{"formula": "ferroelectric orthorhombic hafnia", "case": "Zr replacing Hf neighboring Y replacing Hf (Zr_{Hf}–Y_{Hf}), charge +1, spin 1, about C1 symmetry, nucleus: Hf with 7 O at 2.02 to 2.18 Å, 2.18 Å from the atom with the most spin", "xc": "r2SCAN on HSE06 geometries", "remark": "the electron may be partly the host's own; the isotropic part lacks core polarization", "¹⁷⁷Hf isotropic hyperfine parameter a_iso [MHz]": -13.7, "¹⁷⁷Hf anisotropic hyperfine parameter b (A∥ = a + 2b) [MHz]": -0.32}